AsS2 in #5 by r²SCAN+rVV10 => ρ 3.28 g/cc, energy above the convex hull of competing phases 16 meV per atom, atomisation energy per atom 3.20 eV per atom
HfCo2Si2 in #139 by r2SCAN => ρ 8.98 g/cc, energy above the convex hull of competing phases -9 meV per atom, atomisation energy per atom 5.72 eV per atom, total DOS at the Fermi energy 0.40 per eV per atom